DFT results

Calculations on SnGeSi [Imm2] (+3% [100] uniaxial strain, lateral dimensions fixed) with r²SCAN (remark: doubtful) yield a DOS near E_F (about ±0.2 eV) of 0.029 states/eV per atom.

As measured, unstrained Fe (Im-3m) has an ordered moment of 2.2 μB (for Fe, polarized neutron diffraction). Calculations on α-Fe (under biaxial strain of +1% in the (001) plane) with r²SCAN yield a DOS near E_F (about ±0.2 eV) of 0.732 states/eV per atom, an average Fermi velocity of 4.424 10⁵ m/s, a spin polarization P close to the Fermi level of -67.17 % and a largest local magnetic moment (spin contribution) of 2.691 μ_B.

Calculations on ZrVMoSi6 [P2] with TPSS yield a DOS near E_F (about ±0.2 eV) of 0.359 states/eV per atom.

Calculations on La3Al [Pm-3m] with PBE+D3(BJ) yield a DOS near E_F (about ±0.2 eV) of 1.246 states/eV per atom.

With PBE, we obtain for Cs2TiPAs [Immm] (using the Cs2ZrPAs cell parameters) a DOS near E_F (about ±0.2 eV) of 0.453 states/eV per atom, a spin polarization P close to the Fermi level of 8.79 % and a largest local magnetic moment (spin contribution) of 0.754 μ_B.

Calculations on rock-salt TiN [Fm-3m] (+5.4% shear strain between [110] and [001]) with PBE yield a DOS near E_F (about ±0.2 eV) of 0.427 states/eV per atom, an average Fermi velocity of 6.893 10⁵ m/s, a strain energy E_s of 13.65 meV atom⁻¹ and a tangential stress of 8.585 GPa.

With PBE, we obtain for HfZrN2 [P-6m2] a DOS near E_F (about ±0.2 eV) of 0.264 states/eV per atom and an average Fermi velocity of 6.221 10⁵ m/s.

Calculations on Cu2NiSn [Pm] (-0.5% uniaxial strain along [100]) with PBE yield a DOS near E_F (about ±0.2 eV) of 0.489 states/eV per atom.

With PBEsol, we obtain for Cs2CuAsBr6 [P4/mmm] (at 6 GPa) (remark: doubtful) a DOS near E_F (about ±0.2 eV) of 0.156 states/eV per atom.

Calculations on ReNbTe4 [P3m1] with LDA yield a DOS near E_F (about ±0.2 eV) of 0.841 states/eV per atom, a spin polarization P close to the Fermi level of 21.46 % and a largest local magnetic moment (spin contribution) of 0.566 μ_B.

With r²SCAN, we obtain for BaLaAl2Ge2 [Pmm2] a DOS near E_F (about ±0.2 eV) of 0.372 states/eV per atom.

Calculations on NbTi2MoN4 [P4/mmm] with r²SCAN yield a DOS near E_F (about ±0.2 eV) of 0.520 states/eV per atom.